When the fourth transition state in the aqueous cleavage of the Si-O bond of SiF3-OSiH3 (a cluster model of SiO2) by water (helped by H2PO4⁻) (3 further explicit waters, etchant at 1 mol/L, associative path; at this point: Si-O breaks) is calculated with ωB97M-V/SMD//B3LYP-D4, the Wiberg bond index of the Si–O bond to the leaving group is 0.14, the IAO atomic charge at the Si centre is 2.08 e and the IAO-derived partial atomic charge on the O being displaced is -0.90 e.
We ran optB88-vdW on rev-vdW-DF2 geometries on an ordered monolayer of the carboxylic acid C12H22O2 (R-COOH → RCOO* + H*, R = undec-10-enyl, H* on a surface anion) on bare α-Al2O3(0001) slab (2.56 molecules per square nanometre, with 1 in the computational cell) (remark: this kind of calculation missed its lab check; such changes were mostly too negative) and found that its work function change upon coating (vacuum level shift, no band bending) is -1.07 eV.